According to HSE06, BaCa3F8 in Pm-3m has a calculated min. direct gap of 8.96 eV and a bandgap calculated with spin–orbit coupling (SOC) of 8.56 eV.

According to r2SCAN, CaPdAlGe2 in I-4m2 has a Ge 4p orbital occupancy per atom of 3.3 and an occupied Ge 4p band centre relative to EF of -3.69 eV.